{"formula": "Li5CoN3", "sg": "C2/m", "case": "without spin polarization", "xc": "r²SCAN", "cell volume per atom [A^3/atom]": 9}
{"formula": "ilmenite-type NaMgCl3", "xc": "r2SCAN0", "cell volume per atom [A^3/atom]": 23}